Computed values

Task: estimate the PET-OMAD-S (machine-learned potential) result for a (100) slab of BeZn4S5 [I-4m2] (5.6 Å film).
Answer: surface energy 0.58 J/m2

Task: estimate the r²SCAN result for a (11-20) slab of PbSnPo2 [R-3m] (6.9 Å film).
Answer: surface energy 0.43 J/m2

Task: estimate the PET-OMAD-S (machine-learned potential) result for a (001) slab of YPd2Ga [Pnma] (8.3 Å film).
Answer: surface energy 1.34 J/m2

Task: estimate the PET-OMat-S (machine-learned potential) result for a (010) slab of CuCdAlTe3 [Cm] (8.7 Å film).
Answer: surface energy 0.25 J/m2

Task: estimate the r2SCAN+SOC result for a (10-10) slab of SrAu2In [P6_3/mmc] (12.4 Å film) (remark: doubtful: it includes the strain energy of another functional's geometry).
Answer: surface energy 0.91 J/m2

Task: estimate the r²SCAN result for a (100) slab of Fr2MoOCl5 [I4mm] (3.6 Å film).
Answer: surface energy 0.14 J/m2

Q: What does BEEF-vdW give for a (010) slab of Cs6AlSb3 [P2_1/m] (12.9 Å film) (remark: doubtful: it includes the strain energy of another functional's geometry)?
A: The surface energy is 0.25 J/m2.

Q: What does HSE06 give for a (001) slab of Ag3Sn4 [C2/m] (16.6 Å film) (remark: doubtful: it includes the strain energy of another functional's geometry)?
A: The surface energy is 0.59 J/m2.

Q: What does HISS give for a (001) slab of BaAuGa [P2_13] (13.8 Å film) (remark: doubtful: it includes the strain energy of another functional's geometry)?
A: The surface energy is 0.75 J/m2.

Q: What does PET-MAD-S 1.6 (machine-learned potential) give for a (110) slab of Hf2Au3Cu [P4mm] (7.4 Å film)?
A: The surface energy is 1.45 J/m2.

Q: What does HSE06 give for a (100) slab of LaRh2Si2 [I4/mmm] (8.2 Å film) (remark: doubtful: it includes the strain energy of another functional's geometry)?
A: The surface energy is 1.67 J/m2.

Q: What does HSE06 give for a (001) slab of ScSeS [C2/m] (5.0 Å film)?
A: The surface energy is 0.21 J/m2.

Task: estimate the PBEsol result for the (100) surface of CaTi2WO8 [C2/m] (3.5 Å film).
Answer: surface energy 1.52 J/m2

Task: estimate the r²SCAN result for a (010) slab of In2Ga3PAs4 [Imm2] (10.2 Å film).
Answer: surface energy 0.68 J/m2

Q: What does PBEsol give for the (11-20) surface of UB2 [P6/mmm] (10.7 Å film)?
A: The surface energy is 3.41 J/m2.

Q: What does r²SCAN give for the (10-11) surface of Pd7Ag6 [R-3m] (4.4 Å film)?
A: The surface energy is 1.27 J/m2.

Q: What does r²SCAN give for a (010) slab of In5As2Sb3 [Imm2] (11.2 Å film)?
A: The surface energy is 0.44 J/m2.

Q: What does HSE06 give for a (100) slab of D023 MgAg3 (6.1 Å film) (remark: doubtful: it includes the strain energy of another functional's geometry)?
A: The surface energy is 0.93 J/m2.

Q: What does HSE03 give for a (001) slab of ZrMoSi [Pnma] (8.2 Å film) (remark: doubtful: it includes the strain energy of another functional's geometry)?
A: The surface energy is 2.64 J/m2.

Q: What does optB88-vdW give for a (10-10) slab of ScHfP2 [R-3m] (4.2 Å film) (remark: doubtful: it includes the strain energy of another functional's geometry)?
A: The surface energy is 1.63 J/m2.

Q: What does r²SCAN give for a (110) slab of AgCu9 [P4/mmm] (7.3 Å film)?
A: The surface energy is 1.55 J/m2.

Task: estimate the MACE-MPA-0 (machine-learned potential) result for a (10-10) slab of W2Co3Ni3 [R32] (7.7 Å film).
Answer: surface energy 2.67 J/m2

Q: What does MS-PBEl give for the (110) surface of Nb2RhAu2 [Immm] (9.3 Å film) (remark: doubtful: it includes the strain energy of another functional's geometry)?
A: The surface energy is 1.76 J/m2.

Q: What does HSE03 give for a (110) slab of AgIn8 [I4/mmm] (13.9 Å film) (remark: doubtful: it includes the strain energy of another functional's geometry)?
A: The surface energy is 0.35 J/m2.